crystal	space group	case	method	lowest Γ-point phonon frequency excluding acoustic modes (imaginary reported as negative) [cm⁻¹]
Hg6S3Se2Te	P3m1, No. 156	on the lattice of Cd6S3Se2Te	MACE-MPA-0 (machine-learned potential)	14.56